Calculated properties

DD-RSH-CAM predicts that interstitial W in 3C-SiC in F-43m (remark: a lower state may be missing; this method missed its lab check on levels) has a luminescence band width at 300 K for capture of an electron by the defect with charge +2 of 0.40 eV.